Calculations on CoPb2TeO6 [#2] with r²SCAN+U yield a C44 of 21.3 GPa, a C55 of 44.2 GPa, a C66 of 37.2 GPa, a C14 of 11.9 GPa, a C15 of -1.6 GPa and a C16 of -5.1 GPa.

Calculations on PBr5 [Pbcm] with r²SCAN+rVV10 shifted to the HSE06 gap yield a n (E ∥ a, λ = 589 nm) of 2.59, a refractive index along the b axis at 589 nm of 2.61 and a nc(589 nm) of 2.45.